Computed values

According to ωB97M(2)//PBE0-D3(BJ), the gas-phase reaction SnH3(SH) → SnH2 + H2S (remark: not checked against measurements) has a reaction enthalpy change, ΔH_rxn (298 K) of 132.3 kJ mol⁻¹.

At the r2SCAN+rVV10//rev-vdW-DF2 level, the reaction BBB* → B2* + B* on Mo(321) (remark: not checked against measurements) shows an energy of reaction with all species adsorbed separately of 0.54 eV.

At the LAK ΔSCF on r2SCAN geometries level, a metal with a share of the trapped electrons at an O vacancy (charge 0) in InGaZnO4 in a low-density amorphous state at 5.53 g/cm³ (remark: not checked against measurements; a learned potential made the glass; some sites may ionize in a larger cell) shows an average Zn 2p binding energy shift for 11 sites occupied by Zn, with respect to the Zn average in the defect-free film of 0.10 eV, a lowest shift in Zn 2p core-electron binding energy (ΔCEBE) among 11 zinc sites, measured from the zinc mean in the defect-free film of -0.39 eV, a Zn 2p core-level binding energy shift relative to the Zn average in the defect-free film (maximum over 11 sites where the atom is Zn) of 0.53 eV, a 1-standard-deviation spread of the Zn 2p XPS chemical shift over the 11 sites at which that atom is zinc of 0.29 eV, a mean shift in Zn 2p core-electron binding energy (ΔCEBE) across the 5 sites whose first coordination shell is 2 O, measured from the Zn average in the defect-free film of 0.33 eV and a mean shift in Zn 2p core-electron binding energy (ΔCEBE) across the 6 sites whose first coordination shell is 3 O, measured from the Zn average in the defect-free film of -0.10 eV.

At the PBE0-D3(BJ)//ωB97X-D3(BJ) level, gaseous LuBr3 (name: lutetium tribromide) (remark: not checked against measurements) shows a first vertical ionization energy of 10.17 eV, an ionization energy (adiabatic) of 9.84 eV, an EA_v of 1.57 eV, an adiabatic electron affinity (EA_a) of 1.67 eV and an anion vertical detachment energy of 1.84 eV.

According to GGA-PBEsol, Hf0.5Zr0.5O2 (Pca2₁) doped with Ti at 6.25% of the cation sublattice (0 GPa, Hf15Zr15Ti2O64 quasirandom supercell, single configuration) (remark: not checked against measurements) has a lattice parameter a of 5.234 Å, a b-axis length of 5.014 Å and a unit-cell dimension along the c axis of 5.042 Å.

At the HSE06 (relaxed in HSE06) level, chlorine incorporated in place of oxygen in an amorphous In-Zn-O network (In-to-Zn ratio of 2 to 1) (remark: a learned potential made the glass; not checked against measurements) shows a standard deviation over sites of the reaction energy for filling the O vacancy from ½Cl2 (charge +2 when empty, +1 when filled, Fermi level at the CBM) of 0.91 eV.

According to PBEsol + a Boltzmann size-effect model, niobium(II) sulfide [P-6m2] (monocrystalline, zero surface specularity, mean over crystallographic orientations) (remark: not checked against measurements; its bulk resistivity comes from a calculation that missed its lab check) has an electrical resistivity as a 5 nm thin film at 295 K of 25.1 μΩ-cm, an electrical resistivity as a 10 nm thin film at 295 K of 20.9 μΩ-cm, an electrical resistivity as a 20 nm thin film at 295 K of 18.8 μΩ-cm and an electrical resistivity as a 50 nm thin film at 295 K of 17.6 μΩ-cm.

At the B2GP-PLYP-D3(BJ)//ωB97X-D3(BJ) level, the gas-phase ion-pair dissociation e⁻ + TiCl(NH2) → Ti(NH2)⁺ + Cl⁻ + e⁻ (remark: not checked against measurements) shows an Eth (thermochemical, 0 K) of 7.81 eV.

According to GGA-PBEsol, vacancy-compensated Mg-doped Pca2₁ Hf0.5Zr0.5O2, Mg on 3.12% of cation sites and vacancies on 1.56% of O sites ((111) film, -3% biaxial strain, one Zr16Hf15MgO63 SQS, lowest-barrier unconstrained switching path found, 32 f.u.) (remark: not checked against measurements; the path passes a structure below both polar states) has a ΔEsw (switching barrier) of 18.1 meV per formula unit.

According to optB88-vdW//rev-vdW-DF2, the reaction Ir(C2H4)2Cp(g) + 5/4 (CH3)3CNH2(g) → Ir(s) + 51/8 C2H4(g) + 5/4 HCN(g) (remark: this method missed its lab check, putting depositions too far uphill) has a reaction energy without zero-point or thermal corrections of 4.63 eV, a reaction free energy at 200 °C with each gas at 1 bar of -0.09 eV, a reaction free energy at 300 °C with each gas at 1 bar of -0.96 eV and a reaction free energy at 400 °C with each gas at 1 bar of -1.83 eV.

At the rev-vdW-DF2 level, Ti–ligand bond scission in Ti(CH3C(CH2)CH3)F3* giving TiF3* + CH3C(CH2)CH3* over Al-terminated Al3Ti(110) (remark: this method puts whole depositions too far uphill) shows an energy of reaction with all species adsorbed separately of 0.45 eV.

According to r2SCAN+rVV10, an isolated slab with 8 metal-atom layers built from bulk ferroelectric Pca21 ZrO2 in the (110) orientation (unpassivated film, lattice optimized in the film plane, pre-relaxation areas, c is the polar axis) (remark: this method missed its lab check) has a relative change in interlayer spacing from the bulk value for cation layers 1 and 2 (layer 1 at the surface, mean of the two faces) of -18.1 %, a relative change in interlayer spacing from the bulk value for cation layers 2 and 3 (layer 1 at the surface, mean of the two faces) of 8.1 %, a relative change in interlayer spacing from the bulk value for cation layers 3 and 4 (layer 1 at the surface, mean of the two faces) of -6.0 % and a relative change in interlayer spacing from the bulk value for cation layers 4 and 5 (layer 1 at the surface, mean of the two faces) of 3.5 %.

At the PBE0-D3(BJ)//ωB97X-D3(BJ) level, the gas-phase dissociative ionization e⁻ + Ge(NMe2)4 → Ge(NMe2)3 + NMe2⁺ + 2 e⁻ (remark: not checked against measurements; a ground state's spin is unsure; the ion is taken intact, though it has a lower isomer) shows an Eth (thermochemical, 0 K) of 11.59 eV.

According to PBE0-D3(BJ)//ωB97X-D3(BJ), the gas-phase dissociation Zn(OH)(hfac) → Zn(OH) + hfac (hfac: hexafluoroacetylacetonato) (remark: not checked against measurements) has a bond dissociation energy D_0 of 4.18 eV.

At the TASK level, missing O atom near the interface of amorphous SiO2 with amorphous InGaZnO4, atomistic model 2 (a-SiO2 side, 5.7 Å from interface 2, site with 2 Si nearest neighbors) (remark: one site in one model; shallow levels aren't counted) shows a stable charge state at the a-InGaZnO4 VBM of 2 e and a defect charge state with the Fermi level at the conduction band edge of amorphous InGaZnO4 of 0.00 e.

According to scalar-relativistic MP2, a neutral B atom interacting with a neutral N atom in vacuum (energy: CM frame, scattering: classical, potential: repulsive part, state: lowest found) (remark: not checked against measurements) has a diffusion cross section at 100 eV of 1.12 Å² and a diffusion cross section at 300 eV of 0.501 Å².

At the r2SCAN+rVV10 level, a gain peak (mostly the N-H stretch of NH bonded to three Ga) in the infrared difference spectrum (after less before, reacting groups only, field normal to the surface, 20 cm-1 line width) of the step H2O(g) → OH* + H* (at two bonded surface atoms (bare Ga and bare N)) on clean GaN(10-10) (simulation cell of 1.3 nm²) (remark: not checked against measurements; the product may have lower forms) shows an increase in infrared intensity per cell (equivalent single line of the same height) of 4.7 km/mol.

At the rev-vdW-DF2//r2SCAN+rVV10 level, a full inhibitor layer of aniline (bound by aniline + OH* → C6H6N* + H2O) on amorphous Ta2O5 with 4.7×10¹⁴ OH/cm² (surface cell area 1.27 nm², 3.9 molecules nm⁻²) (remark: r2SCAN+rVV10 missed its lab check on layers' densities and losses; one patch of a glass that a learned potential made; the full layer is unfavourable at 200 °C and 100 Pa; the slab has a lower form) shows a layer-averaged reaction energy per molecule of 0.15 eV and a reaction energy for re-adsorption of the most weakly bound molecule of 0.34 eV.

According to PBEsol + Boltzmann transport with a constant relaxation time, Lu2Ni12P7 [P-6] (cell and coordinates from the r²SCAN meta-GGA) (remark: the same calculation in r2SCAN missed its lab check on Hall coefficients for a constant mean free path; a component's sign depends on the scattering that is assumed; so anisotropic that a polycrystal's value can lie far from the mean) has a low-field ordinary Hall constant at 295 K for a field applied along the a direction (positive if hole-like) of 0.448 ×10⁻¹⁰ m³/C, an ordinary part of the weak-field Hall coefficient at 295 K for H//c (RH < 0 if electron-like) of 2.69 ×10⁻¹⁰ m³/C and an ordinary RH at 295 K (low-field limit, directional average, negative if electron-like) of 1.19 ×10⁻¹⁰ m³/C.

At the scalar-relativistic r2SCAN level, an isolated pair of neutral Be and Ba atoms (lowest electronic state found, relative to the separate atoms) (remark: not checked against measurements) shows an interaction potential at an internuclear distance of 2.6 Å of -0.222 eV.

According to LAK on r2SCAN geometries, an In atom (with a share of the trapped electrons; neighbours O at 2.16, 2.19, 2.22, 2.25 and 2.43 Å; nearest metal In at 3.01 Å; 2.09 Å from the defect) at an O vacancy (charge 0; the missing O was bonded to 3 In; nearest metals In at 1.4 Å, In at 2.1 Å, In at 2.2 Å, In at 3.2 Å and In at 3.6 Å) in amorphous In-Ga-Zn-O (In:Ga:Zn = 10:1:1) (remark: such values missed their lab check, which had only other elements; a learned potential made the glass) has a ¹¹⁵In C_Q of 149 MHz and a quadrupolar asymmetry of 0.83.

At the CCSD(T)//ωB97X-D3(BJ) level, gaseous SeCl3 (name: selenium trichloride) (remark: not checked against measurements) shows a first vertical ionization energy of 9.34 eV, an ionization energy (adiabatic) of 8.00 eV, an EA_v of 3.02 eV and an anion vertical detachment energy of 4.29 eV.

According to optB88-vdW//rev-vdW-DF2, CH3CHCHCH on the Si-terminated PtSi(011) surface (axes b < a < c) (remark: the same calculation in rev-vdW-DF2 missed its lab check) has an energy of formation from CH4(g) and H2(g) of 2.51 eV.

According to HSE06 hybrid DFT, Br on O's site in HfZrO4 [P-1] (an ordered alloy, on the 2i site with 1 Hf + 2 Zr + 1 O neighbours at a mean 2.20 Å) (remark: a further charge may be stable; this method missed its lab check) has a highest stable charge state of 1 e and a lowest stable defect charge state of 0.00 e.